Calculated properties

SiO2(101) (α-cristobalite, single SiOH: 4.9 nm⁻²), N atom (in C4H11N2, which has no bond to the surface; bonded to H and 2 C; donating an H bond to O; N-C 1.32 to 1.46 Å) of reacted N,N'-dimethylacetamidine (turned into C4H11N2 (with H from the slab, with no bond to the surface)), adsorption density 0.61 nm⁻²
functional: PBEsol ΔSCF on r²SCAN+rVV10 geometries
remark: its lab check passed, but had no case like this; other products may be lower
EB(N 1s) (adsorbate-free surface E_vac = 0, calibrated to one experimental line): 405.80 eV

β-Si3N4 (0001) facet functionalized with NH2 at 6.0/nm² and NH at 6.0/nm², surface N atom (bonded to 2 Si, and to Ga of the adsorbate; 1.4 Å below the adsorbate-free surface's top heavy atom) beside the adsorbed product of the step N-GaEt2* + NH3 → N-GaEt(NH2)* + C2H6 (earlier: GaEt3 binds at N-H and loses Et as C2H6), adsorption density 0.67 nm⁻²
functional: r²SCAN ΔSCF on r²SCAN+rVV10 geometries
remark: its lab check passed, but had no case like this; the product may have lower forms
EB(N 1s) (adsorbate-free surface E_vac = 0, calibrated to one experimental line): 400.13 eV
N 1s binding energy shift relative to the substrate peak: -0.29 eV
initial-state part of BE(N 1s) − BE(substrate N 1s): -0.15 eV
final-state (screening) contribution to the N 1s binding energy shift from the substrate line: -0.14 eV